DFT results

crystal & symmetry & method & bulk elastic modulus [GPa] \\
\hline
Zr$_2$BSe & R$\bar{3}$m & DFT-r2SCAN & 134 \\